DFT results

Ga2B3P5 in Imm2, Sn substituting for P (next to 1 B), 1 in 15
functional: SevenNet-l3i5 (machine-learned potential)
substitutional energy: 1.55 eV